First-principles data

When a surface Al atom (bonded to 2 F and 2 O, and to N of the adsorbate; 0.8 Å below the adsorbate-free surface's top heavy atom) beside intact adsorbed SiMe2(NMe2)2 on amorphous Al2O3 with a surface fluorine density of 7.2 nm⁻² (coverage = 0.90/nm2) is calculated with r²SCAN+rVV10 (remark: one small patch, and a learned potential made the glass; the surface is metastable, as it has a lower form), the shortest bond length Al-F is 1.69 Å, the longest bond length Al-F is 1.77 Å, the shortest bond length Al-O is 1.80 Å, the longest bond length Al-O is 1.92 Å and the bond length Al-N (to the adsorbate) is 2.22 Å.